First-principles data

r²SCAN gives YCo2AlC [Cmcm] a heat of formation of -0.39 eV atom⁻¹.

r2SCAN+SOC predicts that ZnHgMg₂S₄ [P3m1, no. 156] (remark: doubtful: it includes the strain energy of another functional's geometry) has a heat of formation of -1.13 eV atom⁻¹.